| formula | symmetry | functional | result |
|---|---|---|---|
| Ga3Ti4 | P63/m | DFT (r2SCAN) | color coordinate L* 78; CIE 1976 a* coordinate 0.00; yellowness (b*) -2; CIELAB chroma 2 |
| CaFeRuGe2 | I-4m2 | DFT (r2SCAN) | real part of the dielectric function at 633 nm 4.8; optical dielectric constant (imaginary part, 633 nm) 18 |
| InCl5 | P2/m | r2SCAN+SOC | electronic band gap at the r2SCAN+SOC level 2.27 eV |
| BaAu2F8 | I422 | DFT (r2SCAN) | E above hull 23 meV atom⁻¹; atomization energy per atom 3.53 eV atom⁻¹; mass per unit volume 5.61 g/cm^3; formation energy per atom including spin-orbit coupling -2.103 eV atom⁻¹ |
| normal spinel TiMg2O4 | - | DFT (r2SCAN) | n(Ti 3d) per atom summed over filled states 2.0; DOS-weighted average of E − E_VBM over occupied Ti 3d states -2.27 eV; n(O 2p) per atom summed over filled states 5.2; DOS-weighted average of E − E_VBM over occupied O 2p states -1.60 eV |
| Ca3Ni4As4 | Immm | DFT (r2SCAN) | Ca 3d partial density of states at the Fermi level per eV per Ca atom 0.23; Ni 3d partial density of states at the Fermi level per eV per Ni atom 0.77; As 4s partial density of states at the Fermi level per eV per As atom 0.028; As 4p partial density of states at the Fermi level per eV per As atom 0.39 |
| Sr4Ti3MoO12 | C2/m | hybrid DFT (HSE06) | computed E_gap 0.91 eV |
| PuScKBr6 | P-31c | r2SCAN+rVV10 | hole eff. mass (ab plane) 18 mₑ |